At the r²SCAN level, Cs4Al3F13 (space group P4/mmm) shows a formation energy of -3.6 eV per atom.
According to GGA-PBE, pyrite-type NiS$_{2}$ (space group Pa$\bar{3}$) has a formation energy of -0.2 eV per atom. Measurements on it find a formation enthalpy of -133.89 kJ/mol (298 K).
At the r²SCAN+rVV10 level, N$_{2}$O$_{4}$ (space group C2/m) (spin polarisation off) shows a formation energy of -0.2 eV per atom.
According to r²SCAN, GdTe$_{2}$ (space group Cmcm) has a formation energy of -1.4 eV per atom.
According to r²SCAN, NiBC$_{3}$N$_{3}$ (space group Imma) has a formation energy of 0.2 eV per atom.
At the GGA-PBE level, MnVF5 (space group C2/c) shows a formation energy of -2.6 eV per atom.
According to r²SCAN+rVV10, CuGaSi$_{2}$P$_{4}$ (space group I$\bar{4}$2m) has a formation energy of -0.3 eV per atom.
According to r²SCAN, Cu3W2Re2O12 (space group C2/m) has a formation energy of -1.6 eV per atom.
According to GGA-PBE, Cs$_{2}$HfTe$_{3}$ (space group Cmcm) has a formation energy of -0.9 eV per atom.
According to r²SCAN, Sr2SiO3Br2 (space group I4/m) has a formation energy of -3.0 eV per atom.
At the GGA-PBE level, Na$_{2}$PtO$_{3}$ (space group C2/c) shows a formation energy of -1.0 eV per atom.
According to r²SCAN, VFeIrBe (space group F-43m) has a formation energy of -0.4 eV per atom.
According to HSE06, Ba$_{3}$Nb$_{2}$O$_{8}$ (space group C2/c) has a formation energy of -3.0 eV per atom.
At the r²SCAN level, Sr$_{2}$Cu$_{2}$NiO$_{2}$S$_{2}$ (space group I4/mmm) shows a formation energy of -1.5 eV per atom.
According to HSE06, TlHgF3 (space group P63mc) has a formation energy of -1.6 eV per atom.
At the HSEsol level, Cs2PdI2Cl4 (space group I4/mmm) shows a formation energy of -1.2 eV per atom.
According to r²SCAN, Pt$_{3}$Au$_{2}$Ga$_{6}$Al$_{4}$ (space group Immm) has a formation energy of -0.6 eV per atom.
According to GGA-PBE, Li$_{14}$Al$_{2}$Si$_{3}$ (space group R3m) has a formation energy of -0.2 eV per atom.
At the r²SCAN+rVV10 level, Na2Sb3F11 (space group C2/m) shows a formation energy of -2.6 eV per atom.
At the GGA-PBE level, RbSmTe$_{2}$ (space group R$\bar{3}$m) shows a formation energy of -1.4 eV per atom.
At the r²SCAN+rVV10 level, Ta$_{3}$CN (space group Pnma) (spin polarisation off) shows a formation energy of -0.8 eV per atom.
At the HSE06 level, CaY$_{2}$O$_{4}$ (space group Fd$\bar{3}$m) shows a formation energy of -3.5 eV per atom.
According to r²SCAN, Rb$_{3}$CuO$_{3}$ (space group P6$_{3}$/m) has a formation energy of -1.1 eV per atom.
According to r²SCAN, Gd$_{2}$O$_{2}$Te (space group P$\bar{3}$m1) has a formation energy of -3.1 eV per atom.